Computed values

YSc2Al3N6 [P2/m]; hybrid DFT (HSE06) (remark: doubtful: it includes the strain energy of another functional's geometry); energy of mixing from YSc5N6 and YAl5N6 in the P2/m structure 160.2 meV/atom